First-principles data

With HSE06 hybrid DFT, we obtain for oxygen vacancy with incorporated hydrogen near the interface between amorphous Al<sub>2</sub>O<sub>3</sub> and the amorphous InGa<sub>3</sub>Zn<sub>2</sub>O<sub>8</sub> beneath it (in the amorphous Al<sub>2</sub>O<sub>3</sub>, 2.0 Å away from interface 1) (remark: one site in one model; the defect moves or rebonds away from this site; an unsure charge correction; a lower structure may be missing; the passivant doesn't stay bonded at the defect; includes a wider rearrangement of the stack; not checked against measurements) a binding energy relative to interstitial H 4.1 Å into amorphous Al<sub>2</sub>O<sub>3</sub>, bound positive, Fermi level at the amorphous InGa<sub>3</sub>Zn<sub>2</sub>O<sub>8</sub> valence band edge of 0.35 eV and an E<sub>B</sub>, positive when bound, relative to interstitial H 4.1 Å deep in amorphous Al<sub>2</sub>O<sub>3</sub>, E<sub>F</sub> = E<sub>CBM</sub> of amorphous InGa<sub>3</sub>Zn<sub>2</sub>O<sub>8</sub> of 0.35 eV.